Computed values

- CH₃N/Pt(111): rev-vdW-DF2 nearest surface Pt distance from adsorbate N 2.01 Å, intra-adsorbate C–H bond length 1.10 Å, intra-adsorbate C–N bond length 1.46 Å